Simulation summary

crystal  space group  method  remark  result
B2As  C2/m  HSE06+D3  -  HSE06 Raman shift of the most intense line above 50 cm⁻¹ 233 1/cm; Raman scattering efficiency of the strongest peak above 50 cm⁻¹ (HSE06) 15435.8 10⁻⁹ per cm and steradian; HSE06 differential Raman cross section per unit volume summed over all non-LO lines above 50 cm⁻¹ 26917.7 10⁻⁹ per cm and steradian; area of the most intense Raman band as a percentage of the total spectral area (HSE06) 57 %; highest zone-centre vibrational wavenumber from HSE06, excluding the LO shift 1147 1/cm
(CH3Cl)2(Cl2)  P-1  HSE06+D3  relaxed again to an a axis 17% shorter than its try's  HSE06 Raman shift of the most intense line above 50 cm⁻¹ 520 1/cm; highest zone-centre vibrational wavenumber from HSE06, excluding the LO shift 3215 1/cm
Al2SiO5  C2/c  HSE06  with a line 90% as strong at 278 cm⁻¹  HSE06 Raman shift of the most intense line above 50 cm⁻¹ 833 1/cm